[r2SCAN+rVV10] tetragonal AgLuRbTe4 (P4/nmm): enthalpy of formation = -0.86 eV atom⁻¹
[r2SCAN] cubic F3KPd (Pm-3m): enthalpy of formation = -2.12 eV atom⁻¹
[r2SCAN] cubic BiLaRh (F-43m): enthalpy of formation = -0.82 eV atom⁻¹
[PBE] YCo4B4 (P42/nmc): enthalpy of formation = -0.51 eV atom⁻¹